B2GP-PLYP-D3(BJ)//ωB97X-D3(BJ) run on gas-phase dissociation Ge(OH)(OtBu) → Ge(OtBu) + OH (remark: not checked against measurements) finished: bond dissociation energy (BDE) at 0 K = 4.51 eV
ωB97M-V//ωB97X-D3(BJ) run on gas-phase dissociation GeEtCl3 → GeCl3 + C2H5 (remark: not checked against measurements) finished: bond dissociation energy (BDE) at 0 K = 3.24 eV
r2SCAN-D4//ωB97X-D3(BJ) run on the gas-phase dissociation PH(OMe) → PH + OCH3 (remark: not checked against measurements) finished: bond dissociation energy (BDE) at 0 K = 3.15 eV
r2SCAN-D4//ωB97X-D3(BJ) run on gas-phase dissociation SiH3(hmds) → SiH2(hmds) + H, hmds: bis(trimethylsilyl)amido (remark: not checked against measurements) finished: bond dissociation energy (BDE) at 0 K = 3.65 eV
ωB97M-V//ωB97X-D3(BJ) run on cleavage of the SiF2Cl–I bond in gas-phase SiF2ClI (remark: not checked against measurements) finished: bond dissociation energy (BDE) at 0 K = 3.29 eV
ωB97M-V//ωB97X-D3(BJ) run on cleavage of the CrH–H bond in gas-phase CrH2 (remark: not checked against measurements) finished: bond dissociation energy (BDE) at 0 K = 2.14 eV
B2GP-PLYP-D3(BJ)//ωB97X-D3(BJ) run on removal of NH2 from gaseous TaCl2(NH2) to leave TaCl2 (remark: not checked against measurements; a ground state's spin is unsure) finished: bond dissociation energy (BDE) at 0 K = 4.48 eV
ωB97M-V//ωB97X-D3(BJ) run on cleavage of the AlO–H bond in gas-phase Al(O)H (remark: not checked against measurements) finished: bond dissociation energy (BDE) at 0 K = 3.10 eV
CCSD(T)//ωB97X-D3(BJ) run on removal of NH2 from gaseous TiF2(NH2) to leave TiF2 (remark: not checked against measurements) finished: bond dissociation energy (BDE) at 0 K = 4.25 eV
PBE0-D3(BJ)//ωB97X-D3(BJ) run on cleavage of the ZrF2Cl–F bond in gas-phase ZrF3Cl (remark: not checked against measurements) finished: bond dissociation energy (BDE) at 0 K = 6.50 eV
CCSD(T)//ωB97X-D3(BJ) run on gas-phase dissociation SiHMe(OEt) → SiHMe + OEt (remark: not checked against measurements; a structure keeps a stray imaginary mode) finished: bond dissociation energy (BDE) at 0 K = 3.77 eV
r2SCAN-D4//ωB97X-D3(BJ) run on gas-phase dissociation CH2=C=O → CH2C + O, parent molecule: ketene (remark: not checked against measurements) finished: bond dissociation energy (BDE) at 0 K = 7.61 eV
PBE0-D3(BJ)//ωB97X-D3(BJ) run on cleavage of the SiF2(O2CH)–F bond in gas-phase SiF3(O2CH) (remark: not checked against measurements) finished: bond dissociation energy (BDE) at 0 K = 6.56 eV
CCSD(T)//ωB97X-D3(BJ) run on the gas-phase dissociation AlMe2(O2CH) → AlMe(O2CH) + CH3 (remark: not checked against measurements) finished: bond dissociation energy (BDE) at 0 K = 3.70 eV
B2GP-PLYP-D3(BJ)//ωB97X-D3(BJ) run on gas-phase dissociation SnMe3(tBu) → SnMe3 + tBu (remark: not checked against measurements) finished: bond dissociation energy (BDE) at 0 K = 2.61 eV
ωB97M-V//ωB97X-D3(BJ) run on gas-phase dissociation SbH2(tBu) → SbH2 + tBu (remark: not checked against measurements) finished: bond dissociation energy (BDE) at 0 K = 2.04 eV